r2SCAN+rVV10 predicts that Mg-doped wurtzite ZnO with Mg on 16.7% of cation sites (stress-free, one quasi-random Zn40Mg8O48 cell, single domain) (remark: not checked against measurements) has a C11 of 209 GPa, a C12 of 129 GPa, a C13 of 114 GPa, a C33 of 211 GPa and a C44 of 39 GPa.
HSE predicts that N on O's site next to a vacancy of O in monoclinic ZrO2 (P21/c) (charge 0, spin 1/2, on the O site with 4 Zr at a mean 2.21 Å and the O site with 3 Zr at a mean 2.09 Å, about C1 symmetry, nucleus: Zr with 5 O at 2.09 to 2.18 Å and 1 N at 2.12 Å, 4.14 Å from the atom with the most spin) (remark: hardly checked against measurements for such a metal; the orbital term is left out, and may be large; the isotropic part lacks core polarization) has an axial hyperfine parameter b of ⁹¹Zr (defined by A∥ = a + 2b) of -6.99 MHz.
PBEsol on HSE06 geometries gives interstitial H adjacent to interstitial Fe (H_i–Fe_i) in diamond cubic Si (Fd-3m) (charge 0, spin 3/2, about Cs symmetry, nucleus: Si with 4 Si at 2.34 to 2.42 Å and 1 Fe at 2.49 Å, 2.49 Å from the atom with the most spin) (remark: the isotropic part lacks core polarization) a ²⁹Si Fermi contact term of 1.91 MHz and an anisotropic HF interaction constant b for ²⁹Si (defined by A∥ = a + 2b) of 1.50 MHz.
HSE gives Ru on Al's site in wurtzite AlN (P63mc) (net spin 1 μB at charge +2 and 0 μB at charge +1) (remark: such values missed their lab check) an emission FWHM at 0 K for electron capture in charge state +2 of 0.53 eV.
r2SCAN + spin-orbit coupling + Boltzmann transport with a constant relaxation time predicts that La5B2N6 (C2/m) (r2SCAN structure, axes b < c < a) (remark: the same calculation in r2SCAN missed its lab check on Hall coefficients for a constant mean free path; so anisotropic that a polycrystal's value can lie far from the mean) has a low-field ordinary Hall constant at 295 K, averaged over field directions (positive if hole-like) of -23.2 ×10⁻¹⁰ m³/C.
ωB97X-D3(BJ) predicts that gaseous IrF3Cl⁺ (singlet, cation of: chlorotrifluoroiridium) (remark: a ground state's spin is unsure) has a zero-point vibrational energy of 0.211 eV, a lowest harmonic wavenumber ν̃_min of 93 1/cm and a max. harmonic vib. freq. of 776 1/cm.
ωB97X-D3(BJ) predicts that gaseous RuO2Cl2⁻ (doublet, anion of: dichlorodioxoruthenium) has a zero-point vibrational energy of 0.207 eV, a lowest harmonic wavenumber ν̃_min of 66 1/cm and a max. harmonic vib. freq. of 989 1/cm.
HSE06 on r2SCAN geometries gives an In atom (bonded to 6 O at 2.12 to 2.34 Å) in amorphous InGaZnO4 (defect-free, quenched sample 8) (remark: such values missed their lab check, which had only other elements; a learned potential made the glass) a C_Q (e²qQ/h) of ¹¹⁵In of 148 MHz.